Relaxed structures from a DFT study of SiH3 adsorbed on Si-terminated Mo3Si(110) precovered with 5.9 O per nm²

They can include metastable forms and reference structures, such as a clean host or a free molecule. Learned potentials proposed many of the starting structures, and made any amorphous part.

A slab (H3Mo48O8Si25), relaxed in rev-vdW-DF2 with the first 32 atoms held:
84
Lattice="11.9807 0 0 -3.9936 11.2955 0 0 0 22.5" pbc="T T F"
Si 5.99 0 6
Si 9.984 1.412 6
Si 1.997 2.824 6
Si 5.99 4.236 6
Si -1.997 5.648 6
Si 1.997 7.06 6
Si 5.99 8.472 6
Si -1.997 9.884 6
Mo 0.499 0.706 6.865
Mo 3.494 0.706 6.865
Mo -0.499 3.53 6.865
Mo 8.486 3.53 6.865
Mo 4.493 6.354 6.865
Mo 7.488 6.354 6.865
Mo 0.499 9.178 6.865
Mo 3.494 9.178 6.865
Mo 7.987 0.706 7.729
Mo 5.99 2.118 7.729
Mo 3.994 3.53 7.729
Mo 1.997 4.942 7.729
Mo 0 6.354 7.729
Mo -1.997 7.766 7.729
Mo 7.987 9.178 7.729
Mo 5.99 10.589 7.729
Mo 1.498 2.118 8.594
Mo 10.483 2.118 8.594
Mo 6.489 4.942 8.594
Mo 9.485 4.942 8.594
Mo 2.496 7.766 8.594
Mo 5.491 7.766 8.594
Mo -1.498 10.589 8.594
Mo 1.498 10.589 8.594
Si -0.01 4.235 9.45
Si 3.992 5.629 9.413
Si 0.015 8.448 9.444
Si 3.966 1.407 9.453
Si 7.983 2.843 9.461
Si 7.999 7.051 9.451
Si 3.992 9.896 9.456
Si -3.986 11.288 9.469
Mo 6.512 0.779 10.312
Mo 5.442 3.475 10.331
Mo 2.547 3.577 10.335
Mo 1.499 6.245 10.306
Mo -2.506 9.095 10.341
Mo 6.562 9.205 10.299
Mo 9.461 0.623 10.371
Mo -1.44 6.415 10.378
Mo -0.033 2.141 11.126
Mo 5.905 6.381 11.124
Mo 3.965 7.819 11.134
Mo 1.928 0.709 11.204
Mo 9.912 3.573 11.157
Mo 7.915 5.027 11.162
Mo 1.955 9.174 11.164
Mo -0.04 10.549 11.165
Mo 7.492 2.238 12.108
Mo 0.448 4.852 12.067
Mo 4.364 2.004 12.174
Mo 3.568 5.107 12.209
Mo -0.403 7.67 12.249
Mo 8.38 7.769 12.161
Mo 7.473 10.54 12.194
Mo 4.501 10.611 12.22
Si 5.877 0.062 12.679
Si 1.935 2.911 12.732
Si 5.956 4.193 12.725
Si 10.008 5.543 12.747
Si 2.029 7.058 12.683
Si 5.847 8.445 12.712
Si 10.203 1.491 12.777
Si -1.819 9.851 12.761
O 9.201 2.73 13.227
O 8.492 5.916 13.248
O -2.759 11.101 13.271
O 10.034 0.073 13.619
O 7.264 0.422 13.559
O -0.644 5.941 13.648
O -1.942 8.415 13.578
O 7.235 8.844 13.59
H 4.629 1.787 13.929
H 3.422 5.164 14.006
Si 3.949 3.497 14.093
H 3.982 3.467 15.574

A slab (H3Mo48O8Si25), relaxed in rev-vdW-DF2 with the first 32 atoms held:
84
Lattice="11.9807 0 0 -3.9936 11.2955 0 0 0 22.5" pbc="T T F"
Si 5.99 0 6
Si 9.984 1.412 6
Si 1.997 2.824 6
Si 5.99 4.236 6
Si -1.997 5.648 6
Si 1.997 7.06 6
Si 5.99 8.472 6
Si -1.997 9.884 6
Mo 0.499 0.706 6.865
Mo 3.494 0.706 6.865
Mo -0.499 3.53 6.865
Mo 8.486 3.53 6.865
Mo 4.493 6.354 6.865
Mo 7.488 6.354 6.865
Mo 0.499 9.178 6.865
Mo 3.494 9.178 6.865
Mo 7.987 0.706 7.729
Mo 5.99 2.118 7.729
Mo 3.994 3.53 7.729
Mo 1.997 4.942 7.729
Mo 0 6.354 7.729
Mo -1.997 7.766 7.729
Mo 7.987 9.178 7.729
Mo 5.99 10.589 7.729
Mo 1.498 2.118 8.594
Mo 10.483 2.118 8.594
Mo 6.489 4.942 8.594
Mo 9.485 4.942 8.594
Mo 2.496 7.766 8.594
Mo 5.491 7.766 8.594
Mo -1.498 10.589 8.594
Mo 1.498 10.589 8.594
Si 3.995 1.407 9.433
Si 4.001 5.635 9.428
Si 3.981 9.913 9.431
Si -0.004 0.01 9.463
Si 7.999 2.839 9.457
Si 0.009 4.213 9.458
Si 7.989 7.079 9.454
Si 0 8.471 9.464
Mo 6.501 0.807 10.303
Mo 5.434 3.47 10.335
Mo 2.54 3.575 10.339
Mo 1.472 6.28 10.315
Mo -1.458 6.425 10.34
Mo 6.489 9.275 10.296
Mo 9.426 0.655 10.363
Mo -2.572 9.142 10.376
Mo 2.067 0.676 11.132
Mo 8.01 4.957 11.147
Mo 4.062 7.788 11.141
Mo 2.096 9.173 11.149
Mo 0.051 2.042 11.175
Mo 10.051 3.517 11.162
Mo 6.035 6.355 11.157
Mo 0.058 10.511 11.171
Mo 7.54 2.206 12.062
Mo 0.498 4.852 12.121
Mo 4.413 1.939 12.216
Mo 3.633 5.055 12.159
Mo -0.379 7.74 12.167
Mo 8.445 7.859 12.233
Mo 4.45 10.613 12.221
Mo 7.496 10.603 12.17
Si 6.005 0.016 12.684
Si 9.926 1.529 12.743
Si 2.026 2.862 12.737
Si 6.058 4.162 12.72
Si 9.808 5.642 12.74
Si 2.143 7.012 12.688
Si 6.011 8.413 12.7
Si -1.966 10.12 12.804
O -1.228 4.378 13.233
O 11.439 1.163 13.255
O -0.481 9.565 13.254
O 8.617 1.075 13.642
O 0.773 6.613 13.579
O -2.026 7.074 13.561
O -3.283 9.54 13.632
O 5.892 9.859 13.567
H 3.376 5.254 13.918
H 4.583 1.879 14.008
Si 4.034 3.547 14.085
H 4.004 3.588 15.566

A slab (H3Mo48O8Si25), relaxed in rev-vdW-DF2 with the first 32 atoms held:
84
Lattice="11.9807 0 0 -3.9936 11.2955 0 0 0 22.5" pbc="T T F"
Si 5.99 0 6
Si 9.984 1.412 6
Si 1.997 2.824 6
Si 5.99 4.236 6
Si -1.997 5.648 6
Si 1.997 7.06 6
Si 5.99 8.472 6
Si -1.997 9.884 6
Mo 0.499 0.706 6.865
Mo 3.494 0.706 6.865
Mo -0.499 3.53 6.865
Mo 8.486 3.53 6.865
Mo 4.493 6.354 6.865
Mo 7.488 6.354 6.865
Mo 0.499 9.178 6.865
Mo 3.494 9.178 6.865
Mo 7.987 0.706 7.729
Mo 5.99 2.118 7.729
Mo 3.994 3.53 7.729
Mo 1.997 4.942 7.729
Mo 0 6.354 7.729
Mo -1.997 7.766 7.729
Mo 7.987 9.178 7.729
Mo 5.99 10.589 7.729
Mo 1.498 2.118 8.594
Mo 10.483 2.118 8.594
Mo 6.489 4.942 8.594
Mo 9.485 4.942 8.594
Mo 2.496 7.766 8.594
Mo 5.491 7.766 8.594
Mo -1.498 10.589 8.594
Mo 1.498 10.589 8.594
Si 7.993 7.063 9.427
Si -0.004 8.469 9.431
Si 0.004 0.009 9.471
Si 3.993 1.415 9.453
Si 8 2.818 9.462
Si -0.033 4.216 9.469
Si 3.986 5.632 9.459
Si 4.011 9.876 9.451
Mo 6.56 0.749 10.296
Mo 5.472 3.444 10.315
Mo 1.435 6.292 10.307
Mo -1.451 6.418 10.345
Mo -2.513 9.101 10.306
Mo 6.564 9.237 10.336
Mo 9.457 0.625 10.366
Mo 2.545 3.58 10.365
Mo 7.908 5.009 11.119
Mo 5.91 6.393 11.142
Mo 1.968 9.233 11.148
Mo -0.014 10.624 11.142
Mo 1.969 0.711 11.154
Mo -0.071 2.142 11.189
Mo 9.871 3.562 11.181
Mo 3.908 7.783 11.163
Mo 0.388 4.909 12.103
Mo 8.333 7.745 12.072
Mo 4.561 2.122 12.204
Mo 7.446 2.21 12.157
Mo 3.461 4.96 12.195
Mo -0.48 7.911 12.218
Mo 7.541 10.502 12.245
Mo 4.437 10.565 12.196
Si 5.888 0.019 12.703
Si 10.079 1.371 12.733
Si 5.955 4.403 12.704
Si 9.883 5.71 12.681
Si 1.872 7.137 12.671
Si 5.796 8.45 12.71
Si -1.992 9.919 12.688
Si 2.012 2.598 12.771
O 0.51 3.133 13.223
O 9.222 2.674 13.253
O 7.293 0.404 13.555
O 6.059 2.971 13.589
O 3.307 3.223 13.598
O 1.988 5.701 13.551
O 7.22 8.745 13.581
O 6.054 11.268 13.621
H -0.088 7.856 14.029
Si -1.352 6.928 14.531
H -2.315 7.737 15.331
H -0.537 6.076 15.448

A slab (H3Mo48O8Si25), relaxed in rev-vdW-DF2 with the first 32 atoms held:
84
Lattice="11.9807 0 0 -3.9936 11.2955 0 0 0 22.5" pbc="T T F"
Si 5.99 0 6
Si 9.984 1.412 6
Si 1.997 2.824 6
Si 5.99 4.236 6
Si -1.997 5.648 6
Si 1.997 7.06 6
Si 5.99 8.472 6
Si -1.997 9.884 6
Mo 0.499 0.706 6.865
Mo 3.494 0.706 6.865
Mo -0.499 3.53 6.865
Mo 8.486 3.53 6.865
Mo 4.493 6.354 6.865
Mo 7.488 6.354 6.865
Mo 0.499 9.178 6.865
Mo 3.494 9.178 6.865
Mo 7.987 0.706 7.729
Mo 5.99 2.118 7.729
Mo 3.994 3.53 7.729
Mo 1.997 4.942 7.729
Mo 0 6.354 7.729
Mo -1.997 7.766 7.729
Mo 7.987 9.178 7.729
Mo 5.99 10.589 7.729
Mo 1.498 2.118 8.594
Mo 10.483 2.118 8.594
Mo 6.489 4.942 8.594
Mo 9.485 4.942 8.594
Mo 2.496 7.766 8.594
Mo 5.491 7.766 8.594
Mo -1.498 10.589 8.594
Mo 1.498 10.589 8.594
Si 0.001 4.252 9.44
Si 3.994 9.888 9.427
Si -3.978 11.292 9.444
Si 3.998 1.396 9.463
Si 7.993 2.825 9.47
Si 4.002 5.638 9.468
Si 7.967 7.044 9.475
Si -0.01 8.46 9.464
Mo 9.477 0.607 10.302
Mo 6.557 0.762 10.331
Mo 2.561 3.556 10.334
Mo 1.487 6.266 10.312
Mo -2.569 9.127 10.319
Mo 6.533 9.23 10.282
Mo 5.468 3.447 10.363
Mo -1.444 6.404 10.362
Mo -0.035 2.173 11.051
Mo 9.95 3.541 11.147
Mo 3.948 7.866 11.139
Mo 1.913 9.218 11.145
Mo 1.953 0.791 11.216
Mo 7.92 4.97 11.187
Mo 5.883 6.412 11.177
Mo -0.092 10.61 11.186
Mo 3.48 5.062 12.139
Mo 8.348 7.73 12.129
Mo 4.372 10.559 12.086
Mo 7.545 2.032 12.228
Mo 4.466 2.113 12.205
Mo 0.585 4.927 12.199
Mo -0.524 7.762 12.193
Mo 7.534 10.745 12.229
Si 10.004 1.44 12.666
Si 6.106 4.216 12.732
Si 1.974 7.227 12.698
Si 5.989 8.627 12.7
Si -2.092 9.892 12.683
Si 1.821 11.272 12.709
Si 1.898 2.858 12.816
Si 10.006 5.426 12.764
O 5.253 5.529 13.235
O 8.497 5.941 13.221
O 3.377 3.297 13.529
O 7.234 0.288 13.578
O 6.076 2.814 13.616
O 2.076 5.795 13.58
O -0.668 6.028 13.592
O -2 8.463 13.563
Si 0.792 0.867 13.884
H 7.607 10.655 13.997
H -0.013 1.811 14.74
H 1.867 0.306 14.783

A slab (Mo48O8Si24), relaxed in rev-vdW-DF2 with the first 32 atoms held:
80
Lattice="11.9807 0 0 -3.9936 11.2955 0 0 0 22.5" pbc="T T F"
Si 5.99 0 6
Si 9.984 1.412 6
Si 1.997 2.824 6
Si 5.99 4.236 6
Si -1.997 5.648 6
Si 1.997 7.06 6
Si 5.99 8.472 6
Si -1.997 9.884 6
Mo 0.499 0.706 6.865
Mo 3.494 0.706 6.865
Mo -0.499 3.53 6.865
Mo 8.486 3.53 6.865
Mo 4.493 6.354 6.865
Mo 7.488 6.354 6.865
Mo 0.499 9.178 6.865
Mo 3.494 9.178 6.865
Mo 7.987 0.706 7.729
Mo 5.99 2.118 7.729
Mo 3.994 3.53 7.729
Mo 1.997 4.942 7.729
Mo 0 6.354 7.729
Mo -1.997 7.766 7.729
Mo 7.987 9.178 7.729
Mo 5.99 10.589 7.729
Mo 1.498 2.118 8.594
Mo 10.483 2.118 8.594
Mo 6.489 4.942 8.594
Mo 9.485 4.942 8.594
Mo 2.496 7.766 8.594
Mo 5.491 7.766 8.594
Mo -1.498 10.589 8.594
Mo 1.498 10.589 8.594
Si 3.998 5.646 9.416
Si 0.007 8.456 9.448
Si 3.963 1.391 9.46
Si 7.995 2.843 9.467
Si -0.018 4.239 9.451
Si 7.999 7.047 9.46
Si 3.999 9.895 9.462
Si -3.986 11.294 9.478
Mo 6.54 0.766 10.308
Mo 5.45 3.455 10.311
Mo 2.544 3.595 10.303
Mo 1.475 6.264 10.306
Mo -2.512 9.107 10.344
Mo 6.559 9.204 10.302
Mo 9.47 0.63 10.372
Mo -1.443 6.413 10.38
Mo -0.012 2.175 11.144
Mo 5.898 6.374 11.135
Mo 3.951 7.807 11.133
Mo 1.936 0.727 11.208
Mo 9.917 3.583 11.172
Mo 7.89 5.009 11.182
Mo 1.946 9.171 11.158
Mo -0.036 10.571 11.182
Mo 4.404 2.087 12.079
Mo 7.464 2.226 12.128
Mo 0.484 4.886 12.114
Mo 3.499 5.022 12.087
Mo -0.416 7.705 12.237
Mo 8.373 7.771 12.165
Mo 7.466 10.546 12.2
Mo 4.502 10.615 12.217
Si 5.876 0.078 12.68
Si 2.011 2.928 12.711
Si 5.87 4.196 12.708
Si 9.999 5.55 12.746
Si 2.029 7.045 12.691
Si 5.837 8.442 12.713
Si 10.212 1.504 12.785
Si -1.838 9.866 12.762
O 9.184 2.725 13.224
O 8.486 5.925 13.256
O -2.776 11.109 13.285
O 10.029 0.08 13.617
O 7.276 0.429 13.554
O -0.649 5.967 13.635
O -1.946 8.426 13.577
O 7.224 8.846 13.588
